First-principles data

formula	symmetry	theory	remark	net magnetic moment μ [μB/atom]
Sc4Co4Ge7	I4/mmm, no. 139	r²SCAN	-	0.00
Tl2Sr4O7	Cmcm, no. 63	r²SCAN	-	0.00
AgIr(SO4)2	C2/m	r²SCAN	-	0.00
BaRh8Ga6Bi2	P4/nmm, no. 129	r²SCAN	-	0.00
MnTaW6Se16	Amm2, no. 38	r²SCAN	-	0.00
CoNiPt2	I4/mmm, no. 139	r²SCAN	-	0.95
NaSr3Hf2Ta3N10	C2, no. 5	r²SCAN	-	0.00
CsTi3Sb4Te	P6/mmm, no. 191	r2SCAN+rVV10	-	0.00
BaAuBi	P6_3/mmc, no. 194	r2SCAN+rVV10	-	0.00
TcGa31Sn7Sb16AsTe8	Cm, no. 8	r2SCAN+rVV10	-	0.00
Nb20Co3Pt6Al	Pm	r²SCAN	the magnetic order is undecided	0.05
K5Bi4SbSe2S8	R-3m	r2SCAN+rVV10	-	0.00
La13Nd6O28	P-3m1, no. 164	r²SCAN	4f moments left out	0.00
ZrCu2P2	I4/mmm	r²SCAN	-	0.00
GdAg8Ga7O8S8	P1, no. 1	r²SCAN	the magnetic order is undecided	0.22
Cr8Ni3Zn	C2/m, no. 12	r²SCAN	-	0.00